{"compound": "CaCdSn2Se4", "space_group": "P2/m, No. 10", "system": "Cd vacancy defect, under the most favorable growth conditions for the defect", "method": "r2SCAN+rVV10 with HSE06 band edges", "defect formation energy at the valence band maximum (q = 0) [eV]": -0.04, "defect formation energy at the valence band maximum (q = -1) [eV]": -0.04, "defect formation energy at the valence band maximum (q = -2) [eV]": -0.04}
{"compound": "Ba2BiO4", "space_group": "P1, No. 1", "system": "O vacancy defect, 1a site (0.66, 0.68, 0.86), most favorable growth conditions for the defect", "method": "r2SCAN with HSE06 band edges", "remark": "further charges may be stable", "defect formation energy at the valence band maximum (q = 0) [eV]": 0.91, "defect formation energy at the valence band maximum (q = -2) [eV]": 2.12}